When Mo$_{6}$CuAg [Pm$\bar{3}$] is calculated with BEEF-vdW, the formation energy is 0.31 eV per atom. When Y$_{2}$Co$_{2}$Te [P$\bar{6}$m2] is calculated with MACE-MPA-0 (machine-learned potential), the formation energy is -0.70 eV per atom. When MgZrCu [P4/nmm] is calculated with hybrid DFT (HSE06) (remark: doubtful: it includes the strain energy of another functional's geometry), the formation energy is -0.12 eV per atom. When VMo3 [P4/mmm] is calculated with MACE-MPA-0 (machine-learned potential), the formation energy is -0.10 eV per atom. When stannite Cu$_{2}$HgSnSe$_{4}$ [I$\bar{4}$2m] is calculated with DFT (LDA), the formation energy is -0.25 eV per atom. When CaPd$_{2}$Ga$_{3}$ [P6/mmm] is calculated with PET-OMAD-S (machine-learned potential), the formation energy is -0.68 eV per atom. We ran DFT-PBEsol on CsMgCuSe2 [Cmme] and found that its formation energy is -0.92 eV per atom. We ran rVV10 on Zr$_{2}$SnSe$_{3}$Te$_{3}$ [P3m1] and found that its formation energy is -0.79 eV per atom. When Pd$_{3}$Au [I4/mmm] is calculated with MACE-MPA-0 (machine-learned potential), the formation energy is -0.05 eV per atom. When Mn4C5 [I4/m] is calculated with DFT (r2SCAN), the formation energy is 0.57 eV per atom. We ran PET-MAD-S 1.6 (machine-learned potential) on PbSn$_{5}$Se$_{6}$ [C2/m] and found that its formation energy is -0.46 eV per atom. We ran SG4 on Ti$_{3}$As$_{4}$ [I$\bar{4}$3d] and found that its formation energy is -0.71 eV per atom. When CrMo$_{2}$Co$_{6}$Zn$_{3}$ [Cmmm] is calculated with vdW-DF (remark: doubtful: it includes the strain energy of another functional's geometry), the formation energy is 0.02 eV per atom. When Ba4SnSiO8 [Pm] is calculated with MACE-MPA-0 (machine-learned potential), the formation energy is -2.67 eV per atom. When CuHg$_{2}$GaSe$_{4}$ [I$\bar{4}$] is calculated with r²SCAN+rVV10, the formation energy is -0.40 eV per atom. We ran AM05 on PdPtAgIn [I4/mmm] and found that its formation energy is -0.28 eV per atom. When PtCuAl$_{2}$ [Cmme] is calculated with DFT-PBEsol, the formation energy is -0.63 eV per atom. We ran rSCAN on ScCo$_{3}$B [Pm$\bar{3}$m] and found that its formation energy is -0.29 eV per atom. When CaMg$_{2}$PAs [P3m1] is calculated with DFT (LDA), the formation energy is -1.00 eV per atom. We ran DFT (r2SCAN) on monoclinic SrAl$_{2}$O$_{4}$ and found that its formation energy is -3.33 eV per atom. Experiment gives it a formation enthalpy of -554.98 kcal/mol (298 K). We ran SevenNet-0 (machine-learned potential) on InAg$_{3}$ [Pmmm] and found that its formation energy is -0.03 eV per atom. We ran MACE-MPA-0+D3(BJ) (machine-learned potential) on Cs2CaMgI2Br4 [I4/mmm] and found that its formation energy is -1.98 eV per atom. We ran hybrid DFT (HSE06) on CoZnSi [P2$_{1}$/m] and found that its formation energy is -0.06 eV per atom. We ran PET-OMat-S+D3(BJ) (machine-learned potential) on Hf$_{2}$SeS$_{3}$ [P$\bar{3}$m1] and found that its formation energy is -1.61 eV per atom. When TaNb$_{2}$Au$_{6}$ [R$\bar{3}$m] is calculated with DFT (LDA), the formation energy is -0.19 eV per atom. We ran SevenNet-0 (machine-learned potential) on HfCuZn$_{6}$ [P4/mmm] (remark: doubtful: it relaxed to a cell whose proportions differ from the given one's by over 8%) and found that its formation energy is -0.13 eV per atom. We ran SevenNet-l3i5 (machine-learned potential) on Sc$_{2}$InAl$_{2}$GaN$_{6}$ [Pm] and found that its formation energy is -0.93 eV per atom. When Sc6AlGaN2 [Fm-3m] is calculated with rMS-RPBEl, the formation energy is -1.06 eV per atom. When Ta$_{2}$Nb [P4/nmm] is calculated with GAM, the formation energy is 0.00 eV per atom. When Ni$_{2}$CuGa [I$\bar{4}$m2] is calculated with BEEF-vdW, the formation energy is -0.21 eV per atom. When HfZr$_{3}$Pd$_{2}$ [P4mm] is calculated with DFT-PBEsol, the formation energy is -0.50 eV per atom. We ran PBEsol+D3(BJ) on rhombohedral ordered InTe₀.₂₅Se₀.₂₅S₀.₅ [R3m, no. 160] (remark: doubtful: it includes the strain energy of another functional's geometry) and found that its formation energy is -0.44 eV per atom.